Calculated properties

formula, system, theory, remark, result
"α-Al₂O₃ (surface orientation (0001), no adsorbates)", "ordered monolayer of the thiol C7H8S (R-SH → RS* + H*, R = benzyl, H* on a surface anion)", BEEF-vdW on rev-vdW-DF2 geometries, "not checked against measurements; a small difference, which magnifies errors", differential reaction energy per molecule from 2.56 to 3.41 molecules/nm² (negative = favorable) -0.9 eV; differential reaction energy per molecule from 3.41 to 5.11 molecules/nm² (negative = favorable) -1.0 eV
bare RuAl(110), "ordered monolayer of the phosphonic acid C6H6F9O3P (R-PO(OH)2 → RPO3H* + ½ H2, R = 1H,1H,2H,2H-perfluorohexyl)", BEEF-vdW on rev-vdW-DF2 geometries, "not checked against measurements; r2SCAN+rVV10's magnetism here may be an artefact; a small difference, which magnifies errors", differential reaction energy per molecule from 2.28 to 2.66 molecules/nm² (negative = favorable) -2.5 eV; differential reaction energy per molecule from 2.66 to 3.19 molecules/nm² (negative = favorable) -2.2 eV
adsorbate-free hexagonal-phase La₂O₃(0001), "ordered monolayer of the phosphonic acid C18H39O3P (R-PO(OH)2 → RPO3H* + H*, R = octadecyl, H* on a surface anion)", optB88-vdW on rev-vdW-DF2 geometries, "not checked against measurements; a small difference, which magnifies errors; at one density or more, protons moved, so the layer isn't quite the equation's product; at one density or more, includes a rearrangement of the surface", differential reaction energy per molecule from 2.99 to 3.74 molecules/nm² (negative = favorable) -5.4 eV; differential reaction energy per molecule from 3.74 to 4.99 molecules/nm² (negative = favorable) -0.5 eV